Simulation summary

Pu2ZnPd3 (R-3m, rhombohedral) by hybrid DFT (HSE06) (remark: doubtful: it includes the strain energy of another functional's geometry) -> alloy formation enthalpy from the Fd-3m parent compounds PuZn2 and PuPd2 -216.2 meV/atom